DFT results

Within HSE06, monoclinic Pd$_{2}$InF$_{8}$ (C2/m, #12) is found to have a computed band gap of 0.0 eV.
Within HSE06, monoclinic Rb$_{2}$K$_{2}$Hg$_{2}$O (C2/m, #12) is found to have a computed band gap of 0.0 eV.
Within HSE06, CaEu(OH)2Cl2 (P3m1) is found to have a computed band gap of 2.7 eV.
Rb3AcNb2O8 (P-3m1) was studied in r2SCAN, where its computed band gap equals 4.8 eV.
PbGe(PO4)2 (C2/m) was studied in HSE06, where its computed band gap equals 6.1 eV.
monoclinic Bi$_{10}$Mo$_{3}$O$_{24}$ (C2, #5) was studied in GW (G0W0 from r²SCAN), where its computed band gap equals 4.3 eV.
Within GW (G0W0 from r²SCAN), Mg2HfTiN4 (P2/m) is found to have a computed band gap of 1.7 eV.
Within HSE06, tetragonal Rb$_{2}$SbOF$_{5}$ (I4mm, #107) is found to have a computed band gap of 5.2 eV.
rhombohedral Na$_{4}$La$_{3}$NpTe$_{8}$ (R$\bar{3}$m, #166) was studied in r²SCAN+rVV10, where its computed band gap equals 1.1 eV.
Within GW (G0W0 from r²SCAN), tetragonal Hf$_{2}$TiO$_{6}$ (P4$_{2}$/mnm, #136) is found to have a computed band gap of 4.6 eV.
monoclinic V$_{2}$CoIrGe$_{2}$ (Pm, #6) was studied in HSE06, where its computed band gap equals 1.4 eV.
Within r2SCAN, half-Heusler LiAlSn is found to have a computed band gap of 0.3 eV.
tetragonal Y$_{2}$NpO$_{6}$ (P4$_{2}$/mnm, #136) was studied in HSE06, where its computed band gap equals 3.7 eV.
triclinic Mg$_{2}$Zr$_{5}$O$_{12}$ (P$\bar{1}$, #2) was studied in HSE06, where its computed band gap equals 5.7 eV.
triclinic C$_{5}$H$_{16}$N$_{2}$O$_{11}$S$_{2}$U (P$\bar{1}$, #2) was studied in HSE06, where its computed band gap equals 4.1 eV.
RuLaCa₂O₆ (P1̄, no. 2) was studied in HSE06, where its computed band gap equals 2.6 eV.